DFT results

DFT-HSE06 gives Zn5I2O12 [R-3] a computed minimum vertical gap between the valence and conduction bands of 2.65 eV.

DFT-HSE06 gives monoclinic CsAu2F7 [Cc] a computed minimum vertical gap between the valence and conduction bands of 4.14 eV.